Task: estimate the RPBE on rescaled r²SCAN geometries result for a free-standing 3.06 nm thick (100) film of cubic RuSi (Pm-3m) (21 atomic layers, both faces Si-terminated, 300 K, current along [011]) (remark: not checked against measurements).
Answer: ballistic conductance per width (Fermi level shifted by -0.2 eV) 21.0 G₀/nm, ballistic conductance per width (Fermi level shifted by -0.1 eV) 20.2 G₀/nm, ballistic conductance per width (Fermi level shifted by +0.1 eV) 18.1 G₀/nm and ballistic conductance per width (Fermi level shifted by +0.2 eV) 18.3 G₀/nm

Q: What does r2SCAN give for Mg substituting for Sc at the Σ5 (310)[001] symmetric tilt grain boundary in L12 Al3Sc (1.89 solute atoms per nm²)?
A: The shortest Mg-Al distance is 2.94 Å, the shortest Mg-Sc distance is 3.26 Å and the expansion normal to the boundary, relative to the clean one is -0.05 Å.

Task: estimate the DLPNO-CCSD(T)/CBS//B3LYP-D4 plus ωB97M-V/SMD solvation result for Si-H bond scission in SiH2(SiH3)-H by F⁻ and NH4⁺ in aqueous solution (model of silicon) (3 further explicit waters, etchant at 1 mol/L, its parts already together, associative path) (remark: this method missed its lab check).
Answer: Gibbs energy barrier at 25 °C (largest rise from the reactants or any minimum reached first) 98.8 kJ/mol and log10 of the Eyring rate per bond in s⁻¹ (25 °C, 1 mol/L of preassociated etchant) -4.5

Task: estimate the r²SCAN+rVV10 result for the etch step (*Si)2SnF2 → the surface without it + SnF2(g) (SnF2 leaving; once the site has reacted with 1 F2; Sn in place of the reacting Si atom) on dimerized Si(100)-(2×1) with one terminal Si-F bond per dimer atom (1.18 nm² cell).
Answer: change in the cell's outward dipole (after the step, with any gaseous product gone, from the surface before the step) 0.26 e Å